DFT results

trigonal GaAlN<sub>2</sub> in P3m1, #156 by TASK => calculated band gap 4.0 eV
YScAlN3 in Cm, +1% uniaxial strain along [010] by HSE06 => calculated band gap 1.4 eV
Li4RuCo3O8 in R-3m by r²SCAN => calculated band gap 0.2 eV
tetragonal SnCdO<sub>2</sub> in P4mm, #99, P = 1 GPa by GLLB-SC => calculated band gap 1.0 eV
rhombohedral Sc<sub>2</sub>InLaO<sub>6</sub> in R3, #146, lattice parameters set to LaYSc<sub>2</sub>O<sub>6</sub> values by PBEsol => calculated band gap 3.0 eV
trigonal AlLaO<sub>3</sub> in P3m1, #156 by WC => calculated band gap 2.1 eV [experiment: AlLaO3 (amorphous): band gap 5.6 eV]
rock-salt NaF, (001) biaxial strain, ε = -2% by GW (G₀W₀@PBE) => calculated band gap 11.1 eV [experiment: unstrained NaF (Fm-3m): band gap 11.5 eV]
La4MnFe3Si4 in P-4m2 by PBEsol => calculated band gap 0.0 eV
monoclinic InSc<sub>4</sub>N<sub>5</sub> in C2/m, #12, +2% biaxial strain parallel to (001), zero out-of-plane strain by r²SCAN => calculated band gap 1.1 eV
orthorhombic SnMg<sub>14</sub>Sb in Amm2, #38, (001) biaxial strain, ε = -2.4% by LDA => calculated band gap 0.0 eV
trigonal ZnMgO<sub>2</sub> in P3m1, #156 by r²SCAN => calculated band gap 2.3 eV [experiment: Mg0.5Zn0.5O (alloy): band gap 4.5 eV (film)]
rhombohedral AlScO<sub>3</sub> in R32, #155 by HSE06 => calculated band gap 6.3 eV